DFT results

We ran a learned potential, harmonic, on a structure that the potential relaxed and DFT didn't on BaPtHI in No. 156 (element: Ba) and found that its lowest optical phonon at Γ (negative if imaginary) by a learned potential is -68 cm⁻¹, its highest phonon at Γ without the LO shift by a learned potential is 2046 cm⁻¹, its lowest phonon among the waves that double the cell (negative if imaginary) by a learned potential is -68 cm⁻¹, its most imaginary phonon (negative, or 0 if there is none) by a learned potential is -68 cm⁻¹ and its top of the phonon spectrum by a learned potential is 2055 cm⁻¹. We ran a learned potential, harmonic, on a structure that the potential relaxed and DFT didn't on Y$_6$B$_7$F$_6$ in No. 38 and found that its lowest optical phonon at Γ (negative if imaginary) by a learned potential is -23 cm⁻¹, its highest phonon at Γ without the LO shift by a learned potential is 1369 cm⁻¹, its lowest phonon among the waves that double the cell (negative if imaginary) by a learned potential is -12 cm⁻¹, its most imaginary phonon (negative, or 0 if there is none) by a learned potential is -23 cm⁻¹ and its top of the phonon spectrum by a learned potential is 1379 cm⁻¹. We ran a learned potential, harmonic, on a structure that the potential relaxed and DFT didn't on Y3ZrH12 in P-6m2 and found that its lowest optical phonon at Γ (negative if imaginary) by a learned potential is 67 cm⁻¹, its highest phonon at Γ without the LO shift by a learned potential is 1503 cm⁻¹, its lowest phonon among the waves that double the cell (negative if imaginary) by a learned potential is -140 cm⁻¹, its most imaginary phonon (negative, or 0 if there is none) by a learned potential is -278 cm⁻¹ and its top of the phonon spectrum by a learned potential is 1586 cm⁻¹. When CaCuSb in P63/mmc (element: Ca) is calculated with PET-MAD, harmonic (on a structure that the potential relaxed and DFT didn't), the lowest optical phonon at Γ (negative if imaginary) by a learned potential is 58 cm⁻¹, the highest phonon at Γ without the LO shift by a learned potential is 204 cm⁻¹, the lowest phonon among the waves that double the cell (negative if imaginary) by a learned potential is 45 cm⁻¹, the most imaginary phonon (negative, or 0 if there is none) by a learned potential is 0 cm⁻¹, the top of the phonon spectrum by a learned potential is 214 cm⁻¹ and the mean phonon frequency by a learned potential is 131 cm⁻¹. When CaMg$_4$Ge$_3$ in No. 123 (element: Ca) is calculated with a learned potential, harmonic, on a structure that the potential relaxed and DFT didn't, the lowest optical phonon at Γ (negative if imaginary) by a learned potential is 42 cm⁻¹, the highest phonon at Γ without the LO shift by a learned potential is 306 cm⁻¹, the lowest phonon among the waves that double the cell (negative if imaginary) by a learned potential is 20 cm⁻¹, the most imaginary phonon (negative, or 0 if there is none) by a learned potential is 0 cm⁻¹, the top of the phonon spectrum by a learned potential is 322 cm⁻¹ and the mean phonon frequency by a learned potential is 180 cm⁻¹. We ran a learned potential, harmonic, on a structure that the potential relaxed and DFT didn't on KNaSe in No. 129 (element: K) and found that its lowest optical phonon at Γ (negative if imaginary) by a learned potential is 85 cm⁻¹, its highest phonon at Γ without the LO shift by a learned potential is 217 cm⁻¹, its lowest phonon among the waves that double the cell (negative if imaginary) by a learned potential is 35 cm⁻¹, its most imaginary phonon (negative, or 0 if there is none) by a learned potential is 0 cm⁻¹, its top of the phonon spectrum by a learned potential is 235 cm⁻¹ and its mean phonon frequency by a learned potential is 128 cm⁻¹. We ran a learned potential, harmonic, on a structure that the potential relaxed and DFT didn't on BiAlB2O6 in C2 and found that its lowest optical phonon at Γ (negative if imaginary) by a learned potential is 114 cm⁻¹, its highest phonon at Γ without the LO shift by a learned potential is 1456 cm⁻¹, its lowest phonon among the waves that double the cell (negative if imaginary) by a learned potential is 24 cm⁻¹, its most imaginary phonon (negative, or 0 if there is none) by a learned potential is 0 cm⁻¹, its top of the phonon spectrum by a learned potential is 1530 cm⁻¹ and its mean phonon frequency by a learned potential is 549 cm⁻¹. When gallium oxide hydroxide in No. 160 is calculated with PET-MAD, harmonic (on a structure that the potential relaxed and DFT didn't), the lowest optical phonon at Γ (negative if imaginary) by a learned potential is 292 cm⁻¹, the highest phonon at Γ without the LO shift by a learned potential is 2595 cm⁻¹, the lowest phonon among the waves that double the cell (negative if imaginary) by a learned potential is 38 cm⁻¹, the most imaginary phonon (negative, or 0 if there is none) by a learned potential is 0 cm⁻¹, the top of the phonon spectrum by a learned potential is 3081 cm⁻¹ and the mean phonon frequency by a learned potential is 686 cm⁻¹. We ran a learned potential, harmonic, on a structure that the potential relaxed and DFT didn't on Ti$_2$MoGe$_2$ in No. 127 (element: Ge) and found that its lowest optical phonon at Γ (negative if imaginary) by a learned potential is 111 cm⁻¹, its highest phonon at Γ without the LO shift by a learned potential is 339 cm⁻¹, its lowest phonon among the waves that double the cell (negative if imaginary) by a learned potential is 88 cm⁻¹, its most imaginary phonon (negative, or 0 if there is none) by a learned potential is 0 cm⁻¹, its top of the phonon spectrum by a learned potential is 351 cm⁻¹ and its mean phonon frequency by a learned potential is 213 cm⁻¹. We ran PET-MAD, harmonic, on a structure that the potential relaxed and DFT didn't on potassium fluoroselenite in No. 7 and found that its lowest optical phonon at Γ (negative if imaginary) by a learned potential is 37 cm⁻¹, its highest phonon at Γ without the LO shift by a learned potential is 897 cm⁻¹, its lowest phonon among the waves that double the cell (negative if imaginary) by a learned potential is -42 cm⁻¹, its most imaginary phonon (negative, or 0 if there is none) by a learned potential is -42 cm⁻¹ and its top of the phonon spectrum by a learned potential is 924 cm⁻¹. We ran PET-MAD, harmonic (on a structure that the potential relaxed and DFT didn't) on KBa$_2$Si$_2$Cl in No. 65 and found that its lowest optical phonon at Γ (negative if imaginary) by a learned potential is 28 cm⁻¹, its highest phonon at Γ without the LO shift by a learned potential is 306 cm⁻¹, its lowest phonon among the waves that double the cell (negative if imaginary) by a learned potential is -14 cm⁻¹, its most imaginary phonon (negative, or 0 if there is none) by a learned potential is -14 cm⁻¹ and its top of the phonon spectrum by a learned potential is 315 cm⁻¹. We ran a learned potential, harmonic, on a structure that the potential relaxed and DFT didn't on nickel ditelluride in No. 15 and found that its lowest optical phonon at Γ (negative if imaginary) by a learned potential is 61 cm⁻¹, its highest phonon at Γ without the LO shift by a learned potential is 274 cm⁻¹, its lowest phonon among the waves that double the cell (negative if imaginary) by a learned potential is -3 cm⁻¹ and its top of the phonon spectrum by a learned potential is 275 cm⁻¹. When CaAu2Al2 in P4/nmm (element: Ca) is calculated with PET-MAD, harmonic (on a structure that the potential relaxed and DFT didn't), the lowest optical phonon at Γ (negative if imaginary) by a learned potential is 47 cm⁻¹, the highest phonon at Γ without the LO shift by a learned potential is 325 cm⁻¹, the lowest phonon among the waves that double the cell (negative if imaginary) by a learned potential is 30 cm⁻¹, the most imaginary phonon (negative, or 0 if there is none) by a learned potential is 0 cm⁻¹, the top of the phonon spectrum by a learned potential is 327 cm⁻¹ and the mean phonon frequency by a learned potential is 166 cm⁻¹. We ran PET-OMAD, harmonic (on a structure that the potential relaxed and DFT didn't) on Tl2YCuS3 in R3m (element: Cu) and found that its lowest optical phonon at Γ (negative if imaginary) by a learned potential is 34 cm⁻¹, its highest phonon at Γ without the LO shift by a learned potential is 271 cm⁻¹, its lowest phonon among the waves that double the cell (negative if imaginary) by a learned potential is 23 cm⁻¹, its most imaginary phonon (negative, or 0 if there is none) by a learned potential is 0 cm⁻¹, its top of the phonon spectrum by a learned potential is 330 cm⁻¹ and its mean phonon frequency by a learned potential is 140 cm⁻¹. When ScAgHg$_2$ in No. 225 is calculated with PET-OMAD, harmonic, on a structure that the potential relaxed and DFT didn't, the lowest optical phonon at Γ (negative if imaginary) by a learned potential is 89 cm⁻¹, the highest phonon at Γ without the LO shift by a learned potential is 183 cm⁻¹, the lowest phonon among the waves that double the cell (negative if imaginary) by a learned potential is -7 cm⁻¹, the most imaginary phonon (negative, or 0 if there is none) by a learned potential is -7 cm⁻¹ and the top of the phonon spectrum by a learned potential is 194 cm⁻¹. When ordered AgTe$_{0.25}$S$_{1.75}$ in No. 146 is calculated with a learned potential, harmonic, on a structure that the potential relaxed and DFT didn't, the lowest optical phonon at Γ (negative if imaginary) by a learned potential is 54 cm⁻¹, the highest phonon at Γ without the LO shift by a learned potential is 537 cm⁻¹, the lowest phonon among the waves that double the cell (negative if imaginary) by a learned potential is 8 cm⁻¹, the most imaginary phonon (negative, or 0 if there is none) by a learned potential is 0 cm⁻¹, the top of the phonon spectrum by a learned potential is 537 cm⁻¹ and the mean phonon frequency by a learned potential is 173 cm⁻¹. When Ta2NiH2 in I-4 (element: H) is calculated with a learned potential, harmonic, on a structure that the potential relaxed and DFT didn't, the lowest optical phonon at Γ (negative if imaginary) by a learned potential is 82 cm⁻¹, the highest phonon at Γ without the LO shift by a learned potential is 1492 cm⁻¹, the lowest phonon among the waves that double the cell (negative if imaginary) by a learned potential is 71 cm⁻¹, the most imaginary phonon (negative, or 0 if there is none) by a learned potential is 0 cm⁻¹, the top of the phonon spectrum by a learned potential is 1494 cm⁻¹ and the mean phonon frequency by a learned potential is 599 cm⁻¹. We ran a learned potential, harmonic, on a structure that the potential relaxed and DFT didn't on ordered Ba$_{0.75}$Ca$_{0.25}$TiO$_3$ in No. 107 and found that its lowest optical phonon at Γ (negative if imaginary) by a learned potential is -51 cm⁻¹, its highest phonon at Γ without the LO shift by a learned potential is 798 cm⁻¹, its lowest phonon among the waves that double the cell (negative if imaginary) by a learned potential is 43 cm⁻¹, its most imaginary phonon (negative, or 0 if there is none) by a learned potential is -51 cm⁻¹ and its top of the phonon spectrum by a learned potential is 819 cm⁻¹. When MgSb2O6 in P42/mnm is calculated with a learned potential, harmonic, on a structure that the potential relaxed and DFT didn't, the lowest optical phonon at Γ (negative if imaginary) by a learned potential is 116 cm⁻¹, the highest phonon at Γ without the LO shift by a learned potential is 839 cm⁻¹, the lowest phonon among the waves that double the cell (negative if imaginary) by a learned potential is 73 cm⁻¹, the most imaginary phonon (negative, or 0 if there is none) by a learned potential is 0 cm⁻¹, the top of the phonon spectrum by a learned potential is 870 cm⁻¹ and the mean phonon frequency by a learned potential is 432 cm⁻¹. When CsAgO in Cmcm (element: Cs) is calculated with PET-MAD, harmonic (on a structure that the potential relaxed and DFT didn't), the lowest optical phonon at Γ (negative if imaginary) by a learned potential is 31 cm⁻¹, the highest phonon at Γ without the LO shift by a learned potential is 514 cm⁻¹, the lowest phonon among the waves that double the cell (negative if imaginary) by a learned potential is 8 cm⁻¹, the most imaginary phonon (negative, or 0 if there is none) by a learned potential is 0 cm⁻¹, the top of the phonon spectrum by a learned potential is 537 cm⁻¹ and the mean phonon frequency by a learned potential is 172 cm⁻¹. We ran PET-OMat, harmonic, on a structure that the potential relaxed and DFT didn't on LiGdIrH$_6$ in No. 216 (element: H) and found that its lowest optical phonon at Γ (negative if imaginary) by a learned potential is 113 cm⁻¹, its highest phonon at Γ without the LO shift by a learned potential is 1830 cm⁻¹, its lowest phonon among the waves that double the cell (negative if imaginary) by a learned potential is 50 cm⁻¹, its most imaginary phonon (negative, or 0 if there is none) by a learned potential is 0 cm⁻¹, its top of the phonon spectrum by a learned potential is 1830 cm⁻¹ and its mean phonon frequency by a learned potential is 715 cm⁻¹. We ran a learned potential, harmonic, on a structure that the potential relaxed and DFT didn't on KTaTe2 in P-6m2 (element: Te) and found that its lowest optical phonon at Γ (negative if imaginary) by a learned potential is 94 cm⁻¹, its highest phonon at Γ without the LO shift by a learned potential is 222 cm⁻¹, its lowest phonon among the waves that double the cell (negative if imaginary) by a learned potential is 27 cm⁻¹, its most imaginary phonon (negative, or 0 if there is none) by a learned potential is 0 cm⁻¹, its top of the phonon spectrum by a learned potential is 222 cm⁻¹ and its mean phonon frequency by a learned potential is 132 cm⁻¹. When tolovkite (IrSbS) (element: Sb) is calculated with a learned potential, harmonic, on a structure that the potential relaxed and DFT didn't, the lowest optical phonon at Γ (negative if imaginary) by a learned potential is 111 cm⁻¹, the highest phonon at Γ without the LO shift by a learned potential is 366 cm⁻¹, the lowest phonon among the waves that double the cell (negative if imaginary) by a learned potential is 74 cm⁻¹, the most imaginary phonon (negative, or 0 if there is none) by a learned potential is 0 cm⁻¹, the top of the phonon spectrum by a learned potential is 367 cm⁻¹ and the mean phonon frequency by a learned potential is 222 cm⁻¹. We ran a learned potential, harmonic, on a structure that the potential relaxed and DFT didn't on CsTc2As2 in I4/mmm and found that its lowest optical phonon at Γ (negative if imaginary) by a learned potential is 71 cm⁻¹, its highest phonon at Γ without the LO shift by a learned potential is 305 cm⁻¹, its lowest phonon among the waves that double the cell (negative if imaginary) by a learned potential is 40 cm⁻¹, its most imaginary phonon (negative, or 0 if there is none) by a learned potential is 0 cm⁻¹, its top of the phonon spectrum by a learned potential is 305 cm⁻¹ and its mean phonon frequency by a learned potential is 155 cm⁻¹. We ran a learned potential, harmonic, on a structure that the potential relaxed and DFT didn't on trisodium orthovanadate in No. 121 and found that its lowest optical phonon at Γ (negative if imaginary) by a learned potential is -82 cm⁻¹, its highest phonon at Γ without the LO shift by a learned potential is 822 cm⁻¹, its lowest phonon among the waves that double the cell (negative if imaginary) by a learned potential is -105 cm⁻¹, its most imaginary phonon (negative, or 0 if there is none) by a learned potential is -105 cm⁻¹ and its top of the phonon spectrum by a learned potential is 905 cm⁻¹. We ran a learned potential, harmonic, on a structure that the potential relaxed and DFT didn't on LiTl2CuS2 in P-4m2 (element: Cu) and found that its lowest optical phonon at Γ (negative if imaginary) by a learned potential is 32 cm⁻¹, its highest phonon at Γ without the LO shift by a learned potential is 399 cm⁻¹, its lowest phonon among the waves that double the cell (negative if imaginary) by a learned potential is 19 cm⁻¹, its most imaginary phonon (negative, or 0 if there is none) by a learned potential is 0 cm⁻¹, its top of the phonon spectrum by a learned potential is 416 cm⁻¹ and its mean phonon frequency by a learned potential is 161 cm⁻¹. When Sc$_2$Mg$_5$Ir$_3$ in No. 127 (element: Sc) is calculated with a learned potential, harmonic, on a structure that the potential relaxed and DFT didn't, the lowest optical phonon at Γ (negative if imaginary) by a learned potential is 13 cm⁻¹, the highest phonon at Γ without the LO shift by a learned potential is 373 cm⁻¹, the lowest phonon among the waves that double the cell (negative if imaginary) by a learned potential is -55 cm⁻¹, the most imaginary phonon (negative, or 0 if there is none) by a learned potential is -55 cm⁻¹ and the top of the phonon spectrum by a learned potential is 379 cm⁻¹. When LiTaH4 in I41/amd (element: H) is calculated with PET-MAD, harmonic, on a structure that the potential relaxed and DFT didn't, the lowest optical phonon at Γ (negative if imaginary) by a learned potential is 142 cm⁻¹, the highest phonon at Γ without the LO shift by a learned potential is 1756 cm⁻¹, the lowest phonon among the waves that double the cell (negative if imaginary) by a learned potential is 102 cm⁻¹, the most imaginary phonon (negative, or 0 if there is none) by a learned potential is 0 cm⁻¹, the top of the phonon spectrum by a learned potential is 1756 cm⁻¹ and the mean phonon frequency by a learned potential is 944 cm⁻¹. We ran a learned potential, harmonic, on a structure that the potential relaxed and DFT didn't on Ti3Ni3Sb4 in I-43d (element: Sb) and found that its lowest optical phonon at Γ (negative if imaginary) by a learned potential is 85 cm⁻¹, its highest phonon at Γ without the LO shift by a learned potential is 310 cm⁻¹, its lowest phonon among the waves that double the cell (negative if imaginary) by a learned potential is 56 cm⁻¹, its most imaginary phonon (negative, or 0 if there is none) by a learned potential is 0 cm⁻¹, its top of the phonon spectrum by a learned potential is 310 cm⁻¹ and its mean phonon frequency by a learned potential is 169 cm⁻¹. We ran a learned potential, harmonic, on a structure that the potential relaxed and DFT didn't on KCu$_3$Te$_3$ in No. 223 (element: K) and found that its lowest optical phonon at Γ (negative if imaginary) by a learned potential is 34 cm⁻¹, its highest phonon at Γ without the LO shift by a learned potential is 229 cm⁻¹, its lowest phonon among the waves that double the cell (negative if imaginary) by a learned potential is 20 cm⁻¹, its most imaginary phonon (negative, or 0 if there is none) by a learned potential is 0 cm⁻¹, its top of the phonon spectrum by a learned potential is 229 cm⁻¹ and its mean phonon frequency by a learned potential is 111 cm⁻¹. When GeNa₂S₄Zn in I4̄ is calculated with a learned potential, harmonic, on a structure that the potential relaxed and DFT didn't, the lowest optical phonon at Γ (negative if imaginary) by a learned potential is 88 cm⁻¹, the highest phonon at Γ without the LO shift by a learned potential is 411 cm⁻¹, the lowest phonon among the waves that double the cell (negative if imaginary) by a learned potential is -13 cm⁻¹, the most imaginary phonon (negative, or 0 if there is none) by a learned potential is -18 cm⁻¹ and the top of the phonon spectrum by a learned potential is 445 cm⁻¹. We ran PET-MAD, harmonic (on a structure that the potential relaxed and DFT didn't) on AgS in P-6m2 and found that its lowest optical phonon at Γ (negative if imaginary) by a learned potential is -30 cm⁻¹, its highest phonon at Γ without the LO shift by a learned potential is 469 cm⁻¹, its lowest phonon among the waves that double the cell (negative if imaginary) by a learned potential is -53 cm⁻¹, its most imaginary phonon (negative, or 0 if there is none) by a learned potential is -53 cm⁻¹ and its top of the phonon spectrum by a learned potential is 469 cm⁻¹.